DFT results

theta-Al2O3 [C2/m], F on O's site next to interstitial H, charge +1, spin 1/2, on the O site with 3 Al at a mean 1.83 Å, about C1 symmetry, nucleus: Al with 3 O at 1.73 to 1.77 Å, 1 F at 1.86 Å and 1 H at 1.98 Å, 1.98 Å from the atom with the most spin
functional: hybrid DFT (HSE06)
remark: this charge is never the stable one; the isotropic part lacks core polarization
isotropic component of the aluminum-27 hyperfine interaction: 53.2 MHz
²⁷Al anisotropic hyperfine constant b (A∥ = a + 2b): 10.7 MHz

wurtzite AlN [P63mc], Be on Al's site next to Si on Al's site, charge +1, spin 1/2, about Cs symmetry, nucleus: Al with 4 N at 1.87 to 1.89 Å, 1.89 Å from the atom with the most spin
functional: r²SCAN on HSE06 geometries
remark: the isotropic part lacks core polarization
isotropic component of the aluminum-27 hyperfine interaction: -27.4 MHz
²⁷Al anisotropic hyperfine constant b (A∥ = a + 2b): 0.92 MHz